DD-PBE0 predicts that a single N-for-O substitution in a low-density model of amorphous InGaZnO4 at 5.53 g/cm³ (O site, d(O–In) = 2.13, 2.16, 2.22, 2.34 Å in the pristine structure) (remark: a learned potential made the glass; not checked against measurements, and a related check on crystals missed; one site in one model) has an O-vacancy filling reaction energy vs. ½N2 (q_empty = 0, q_filled = -1, E_F at CBM, favorable below zero) of -0.12 eV and an O-vacancy filling reaction energy vs. ½N2 (q_empty = +2, q_filled = -1, E_F at CBM, favorable below zero) of -2.27 eV.